First-principles data

formula & space group & functional & result \\
\hline
monoclinic CsRbSiTe3 & C2/m & r2SCAN+rVV10 & ρ 4.16 g cm⁻³; signed distance to the hull of all other phases (positive above) 7 meV atom⁻¹; cohesive energy 3.14 eV per atom \\
tetragonal ZnInGaSe4 & I-4 & r²SCAN & ρ 5.15 g cm⁻³; cohesive energy 3.17 eV per atom \\